Simulation summary

formula	symmetry	case	method	remark	result
TiRuNi3Al3	Amm2, orthorhombic	-	SevenNet-l3i5 (machine-learned potential)	-	G_Hill 42.00 GPa; Hill-averaged Young's modulus 115.7 GPa; Poisson's ratio (Hill) 0.377; longitudinal wave velocity of the polycrystalline aggregate 5.706 km/s; transverse elastic wave velocity in the polycrystal 2.536 km/s; ΘD (elastic) 363.2 K
MgY2SiO6	R-3, rhombohedral	-	GGA-PBEsol	-	G_Hill 73.84 GPa; Hill-averaged Young's modulus 194.0 GPa; second-order elastic constant C11 320.7 GPa; second-order elastic constant C12 128.2 GPa; second-order elastic constant C13 81.99 GPa
Li2MoSe4	Fd-3m, cubic	-	GGA-PBEsol	-	G_Hill 13.91 GPa; Hill-averaged Young's modulus 36.44 GPa; second-order elastic constant C11 55.89 GPa; second-order elastic constant C12 19.96 GPa; second-order elastic constant C44 11.72 GPa
AgCuSnTe3	P21/m, monoclinic	-	SevenNet-l3i5 (machine-learned potential)	-	G_Hill 11.30 GPa; Hill-averaged Young's modulus 30.61 GPa; Poisson's ratio (Hill) 0.354; longitudinal wave velocity of the polycrystalline aggregate 2.700 km/s; transverse elastic wave velocity in the polycrystal 1.283 km/s; ΘD (elastic) 143.0 K
HfTaVN3	P3m1, trigonal	-	PET-OMAD-S (machine-learned potential)	-	G_Hill 115.5 GPa; Hill-averaged Young's modulus 302.7 GPa; second-order elastic constant C11 391.8 GPa; second-order elastic constant C12 187.2 GPa; second-order elastic constant C13 211.3 GPa; second-order elastic constant C33 389.3 GPa
SrCa2Te3	C2/c	-	MACE-MPA-0 (machine-learned potential)	-	G_Hill 22.57 GPa; Hill-averaged Young's modulus 55.30 GPa; ω_max(Γ) of the simulation cell 186.7 cm⁻¹; relative energy vs. Immm ordering -0.346 meV/atom; Poisson's ratio (Hill) 0.225; longitudinal wave velocity of the polycrystalline aggregate 3.797 km/s
LaAlSe2	Cm	-	PET-OMat-S (machine-learned potential)	-	G_Hill 32.57 GPa; Hill-averaged Young's modulus 80.89 GPa; ω_max(Γ) of the simulation cell 314.5 cm⁻¹; Poisson's ratio (Hill) 0.242; longitudinal wave velocity of the polycrystalline aggregate 4.234 km/s; transverse elastic wave velocity in the polycrystal 2.470 km/s
LiRhSe2	P-3m1	at 4 GPa	GGA-PBEsol	-	G_Hill 43.68 GPa; Hill-averaged Young's modulus 111.3 GPa; second-order elastic constant C11 174.6 GPa; second-order elastic constant C12 74.00 GPa; second-order elastic constant C13 54.62 GPa
IrNTe	P21/c, monoclinic	-	PET-MAD-S 1.6 (machine-learned potential)	-	G_Hill 101.1 GPa; Hill-averaged Young's modulus 255.1 GPa; Poisson's ratio (Hill) 0.261; longitudinal wave velocity of the polycrystalline aggregate 5.152 km/s; transverse elastic wave velocity in the polycrystal 2.929 km/s; ΘD (elastic) 387.4 K
Nb3Cr5	Im-3m	-	PET-OMat-S (machine-learned potential)	-	G_Hill 65.34 GPa; Hill-averaged Young's modulus 176.4 GPa; second-order elastic constant C11 327.8 GPa; second-order elastic constant C12 129.7 GPa; second-order elastic constant C44 49.17 GPa; Poisson's ratio (Hill) 0.350
SnSSe	P63mc, hexagonal	-	DFT-LDA	doubtful: it relaxed to a cell whose proportions differ from the given one's by over 8%	G_Hill 27.39 GPa; Hill-averaged Young's modulus 69.45 GPa; second-order elastic constant C11 120.5 GPa; second-order elastic constant C12 39.91 GPa; second-order elastic constant C13 30.13 GPa; second-order elastic constant C33 51.39 GPa
FeNi8Cu2	C2/m, monoclinic	-	MACE-MPA-0 (machine-learned potential)	-	G_Hill 81.61 GPa; Hill-averaged Young's modulus 212.9 GPa; Poisson's ratio (Hill) 0.304; longitudinal wave velocity of the polycrystalline aggregate 5.743 km/s; transverse elastic wave velocity in the polycrystal 3.046 km/s; ΘD (elastic) 453.0 K
AlPt2Cu5	C2/m	-	EAM (force field)	-	G_Hill 38.11 GPa; Hill-averaged Young's modulus 104.5 GPa; Poisson's ratio (Hill) 0.371; longitudinal wave velocity of the polycrystalline aggregate 3.897 km/s; transverse elastic wave velocity in the polycrystal 1.762 km/s; ΘD (elastic) 255.4 K
AgAlO2	P63/mmc	-	GGA-PBEsol	-	G_Hill 64.18 GPa; Hill-averaged Young's modulus 171.2 GPa; second-order elastic constant C11 303.2 GPa; second-order elastic constant C12 86.02 GPa; second-order elastic constant C13 73.59 GPa
Pt4Cu3Sn	I4/mmm, tetragonal	-	MACE-MPA-0 (machine-learned potential)	-	G_Hill 56.55 GPa; Hill-averaged Young's modulus 153.2 GPa; second-order elastic constant C11 243.6 GPa; second-order elastic constant C12 134.9 GPa; second-order elastic constant C13 154.5 GPa; second-order elastic constant C33 205.1 GPa
ScZrCoSi2	C2/m, monoclinic	-	PET-OMat-S (machine-learned potential)	-	G_Hill 87.12 GPa; Hill-averaged Young's modulus 215.9 GPa; Poisson's ratio (Hill) 0.239; longitudinal wave velocity of the polycrystalline aggregate 6.985 km/s; transverse elastic wave velocity in the polycrystal 4.089 km/s; ΘD (elastic) 535.5 K